First-principles data

Formula; Case; Theory; Remark; Shortest bond length Ir-Ir [Å]; Longest bond length Ir-Ir [Å]; Bond length Ir-Cl (to the adsorbate) [Å]
(2×2) phase of fcc-site O on Ir(111) at 1/4 ML coverage; "surface Ir atom (bonded to 9 Ir, and to Cl of the adsorbate; 1.2 Å below the adsorbate-free surface's top heavy atom; one of 2 alike) beside intact adsorbed WCl5, adsorbed at an areal density of 0.98/nm²"; r2SCAN+rVV10; a bond of the surface opens; 2.68; 2.75; 2.39